HCl* on O-precovered Mo(110), 10.7 O nm⁻² (surface cell area 1.12 nm²) was studied in rev-vdW-DF2 (remark: this method missed its lab check on clean surfaces; an adsorbed state may be short-lived; the layer has a lower arrangement that the search missed), where its adsorption energy (negative if bound) equals -0.50 eV.

Within r2SCAN+rVV10//rev-vdW-DF2, Hdmap adsorbed on Al-terminated θ-CuAl2(001) (Hdmap: 1-dimethylamino-2-propanol) (remark: the same calculation in rev-vdW-DF2 missed its lab check) is found to have an adsorption energy (negative if bound) of -1.40 eV and a formation energy (against CH4(g), H2O(g), NH3(g) and H2(g)) of 3.68 eV.

BF3 adsorbed on Ir(111) was studied in r2SCAN+rVV10//rev-vdW-DF2 (remark: the same calculation in rev-vdW-DF2 missed its lab check), where its adsorption energy (negative if bound) equals -0.32 eV and its formation energy (against HF(g), BH3(g) and H2(g)) equals -4.62 eV.

Within optB88-vdW//rev-vdW-DF2, adsorbed CH3 on Ru(0001) (remark: the same calculation in rev-vdW-DF2 missed its lab check) is found to have an adsorption energy (negative if bound) of -2.33 eV and a formation energy (against CH4(g) and H2(g)) of 0.08 eV.

Within rev-vdW-DF2//r2SCAN+rVV10, HfCl4 on H-terminated Si(110), all top-layer Si dangling bonds capped by H (non-dissociative adsorption, θ = 0.80 nm⁻²) (remark: not checked against measurements) is found to have an adsorption energy (negative if bound) of -0.35 eV.

adsorbed CH3CH(CH3)NC(CH3)NC(CH3)CH3 on Cu(111) was studied in optB88-vdW//rev-vdW-DF2 (remark: the same calculation in rev-vdW-DF2 missed its lab check), where its adsorption energy (negative if bound) equals -1.11 eV and its formation energy (against CH4(g), NH3(g) and H2(g)) equals 6.67 eV.

Mo(CO)6/β-Mo2N(001) (mixed Mo/N termination) was studied in rev-vdW-DF2 (remark: this method missed its lab check), where its adsorption energy (negative if bound) equals -3.51 eV and its formation energy (against Mo(s), CH4(g), H2O(g) and H2(g)) equals 7.92 eV.

atomic O adsorbed on α-cristobalite SiO2(101) with 4.9 F per nm² (coverage of 0.61 nm⁻²) was studied in r2SCAN+rVV10 (remark: not checked against measurements; a bond of the surface opens), where its adsorption energy (negative if bound) equals -1.08 eV and its adsorption energy (against half a free O2 molecule) equals 1.76 eV.

SiH4 on the bare gold (111) surface (non-dissociative adsorption, θ = 0.86 nm⁻²) was studied in rev-vdW-DF2 (remark: the same calculation in r2SCAN+rVV10 missed its lab check; the real surface's reconstruction is left out), where its adsorption energy (negative if bound) equals -0.24 eV.

Si(nPr)(OMe)3 adsorbed on hydroxylated monoclinic ZrO2(-111), with 4.5 bridging OH per nm² (non-dissociative adsorption, θ = 0.75 nm⁻²) was studied in RPBE-D3//r2SCAN+rVV10 (remark: not checked against measurements; a bond of the surface opens), where its adsorption energy (negative if bound) equals -1.59 eV.

SiF4 adsorbed on the clean AlN(10-10) surface (non-dissociative adsorption, θ = 1.08 nm⁻²) was studied in r2SCAN+rVV10 (remark: not checked against measurements; at best metastable, as a reacted form is lower in r2SCAN+rVV10), where its adsorption energy (negative if bound) equals -0.76 eV.

Within RPBE-D3//r2SCAN+rVV10, BuNH2 adsorbed on 4H-SiC(0001), with one OH on each top Si atom (non-dissociative adsorption, θ = 1.02 nm⁻²) (remark: not checked against measurements; an idealized termination) is found to have an adsorption energy (negative if bound) of -0.64 eV.

AlClF2 adsorbed on Al/Rh-terminated RhAl(110) was studied in optB88-vdW//rev-vdW-DF2 (remark: the same calculation in rev-vdW-DF2 missed its lab check; some starts fell apart, so it may be short-lived), where its adsorption energy (negative if bound) equals -2.05 eV and its formation energy (against Al(s), HCl(g), HF(g) and H2(g)) equals -5.86 eV.

Within HSE06-D3//r2SCAN+rVV10, a single Cl atom on clean rutile-phase GeO2(110) (coverage of 0.93 nm⁻²) (remark: not checked against measurements; depends on the slab's thickness) is found to have an adsorption energy (negative if bound) of -0.98 eV and an adsorption energy (against half a free Cl2 molecule) of 0.33 eV.

Within rev-vdW-DF2//r2SCAN+rVV10, H2O adsorbate on a hydroxylated monoclinic HfO2(-111) surface with terminal and bridging OH coverages of 2.3 and 2.3 per nm², respectively (non-dissociative adsorption, θ = 0.76 nm⁻²) (remark: not checked against measurements) is found to have an adsorption energy (negative if bound) of -1.23 eV.

HCl adsorbed on zinc-blende ZnS(110), with one H2S for each top Zn, a third of them split into SH and H (coverage 0.82 per nm², intact) was studied in RPBE-D3//r2SCAN+rVV10 (remark: not checked against measurements; the surface is metastable, as it has a lower form; at best metastable, as a reacted form is lower in r2SCAN+rVV10), where its adsorption energy (negative if bound) equals -0.38 eV.